Computed values

Within SCAN+rVV10, tetragonal Y4ScSe4 [I4/m] is found to have an electronic density of states near the Fermi level (within about 0.2 eV) of 0.702 states/eV per atom.
A neutral vacant O site (VO) (site 4 of 5) in orthorhombic Sc3IrO7 [C2221] (44-atom host supercell, chemical potentials taken from the elemental phases) was studied in r2SCAN meta-GGA (remark: not the ground state), where its formation enthalpy equals 2.14 eV.
Within r2SCAN meta-GGA, a neutral N antisite on the C site (NC) (next to 3 Ti and 3 W) in rhombohedral Ti4WC4N [R-3m] (40-atom host supercell) is found to have a mean radial displacement of the defect's first coordination shell (positive outward) of 0.066 Å and a largest displacement magnitude among host-lattice atoms of 0.142 Å.
Within DD-r2SCANH, a neutral Hf interstitial in Hf2ZrTiO8 [P-42m] (24-atom cell) is found to have a theoretical largest gap near EF of 3.221 eV and a theoretical gap between the highest occupied and lowest unoccupied levels of 1.535 eV.
Pb replacing Mg (PbMg) in cubic rubidium magnesium trichloride (on 1 of 7 sublattice sites) was studied in HISS, where its theoretical largest gap near EF equals 6.064 eV and its theoretical gap between the highest occupied and lowest unoccupied levels equals 6.064 eV.
Within PET-OMAD-S (machine-learned potential), the (100) surface of V5Al3 [I4/mmm] (5.5 Å film) is found to have a surface formation energy of 2.07 J/m^2.
Within DFT (PBEsol), tetragonal Cs3TlCd2Ti2O8 [P-4] is found to have an ω_max(Γ) of the simulation cell of 762.7 1/cm and a median optical transition energy of 6.978 eV.
Within rev-vdW-DF2, a nanosheet of trigonal BeTlSbCl6 [P3] (2 monolayers) is found to have a theoretical min. direct gap of 2.271 eV.
Experimentally, bulk ThC (Fm-3m) has a band gap of 0 eV (a metal, no gap). The (001) surface of rock-salt ThC [Fm-3m] (7.9 Å film) was studied in rMS-RPBEl, where its theoretical Eg equals 0.00 eV.
orthorhombic Zr6N2O [Pnnm] was studied in DFT (PBEsol), where its E_f equals -1.53 eV per atom.
Within DFT (PBEsol), rhombohedral TaIr3 [R-3m] is found to have an E_f of -0.68 eV per atom.
Within HSE06 hybrid DFT, triclinic MnAsSeS3 [P-1] is found to have a net spin moment of 0.36 μB per atom.